Computed values

Within r²SCAN ΔSCF, an O atom (neighbours In at 2.10 Å (which has 5 O), In at 2.17 Å (5 O), In at 2.26 Å (6 O), In at 2.35 Å (6 O); 2.31 Å from the defect) at an O vacancy (charge +2; the missing O was bonded to 2 In and 2 Ga; nearest metals In at 2.3 Å, Ga at 2.5 Å, In at 2.6 Å, Ga at 3.0 Å and Ga at 3.3 Å) in low-density amorphous structure of InGaZnO₄ at 5.53 grams per cubic centimetre (remark: not checked against measurements; a learned potential made the glass; without the cell's charged background, about 0.2 eV higher per unit of positive charge) is found to have an E_B(O 1s) − ⟨E_B(O 1s, defect-free film)⟩ of 0.29 eV.